PBEsol ΔSCF on r2SCAN+rVV10 geometries predicts that a C atom (bonded to 4 F) of intact adsorbed CF4 on F-terminated monoclinic HfO2(001) (7.6 bridging F/nm²) (surface coverage 0.95 nm⁻²) (remark: not checked against measurements; one of several forms of this termination; the surface is metastable, as it has a lower form) has a ΔBE(C 1s) vs. gas-phase CF4 (reference C bonded to 4 F) of -0.41 eV.

HSE06 ΔSCF on r2SCAN+rVV10 geometries gives a C atom (bonded to 3 H and Al) of intact adsorbed AlMeCl2 on trimethylsilylated α-cristobalite SiO2(101) (2.4 OSiMe3/nm², 2.4 OH/nm²) (surface coverage 0.61 nm⁻²) (remark: not checked against measurements; one of several forms of this termination) a core-level C 1s binding-energy shift (relative to C bonded to 3 H and Al in gaseous AlMeCl2) of -2.06 eV.